PBEsol gives IrPd3 [Pm-3m, No. 221] a computed bandgap energy of 0.00 eV.
PBEsol predicts that Cu2HfAs2 [P-3m1] has a computed bandgap energy of 0.00 eV.
r2SCAN+SOC predicts that AgAu3 [Cmmm, No. 65] has a computed bandgap energy of 0.00 eV.
r2SCAN0+SOC gives Mg3S5Se2Zn4 [R3m, No. 160] a computed bandgap energy of 3.89 eV.
MN15 predicts that Al2Ca2O5 [Fmmm, No. 69] has a computed bandgap energy of 6.82 eV.
OFR2 gives BiBr2CaClPb2 [P4/mmm, No. 123] a computed bandgap energy of 0.00 eV.
AM05 predicts that NbP2 [C2/m] has a computed bandgap energy of 0.00 eV.
PBEsol+DMFT predicts that Fe3Mn2 [C2/m, No. 12] has a computed bandgap energy of 0.00 eV.
r2SCAN predicts that Sn5Te [C2/m, No. 12] has a computed bandgap energy of 0.00 eV.
DSH+SOC predicts that Ga2PSb [P-4m2, No. 115] has a computed bandgap energy of 0.63 eV.
Measurements on BN (P63/mmc) find a band gap of 6.4 eV (hexagonal, approximate). DD-RSH-CAM predicts that h-BN [P63/mmc] has a computed bandgap energy of 6.60 eV.
HSE06 predicts that Au3N [Pm-3m, No. 221] has a computed bandgap energy of 1.24 eV.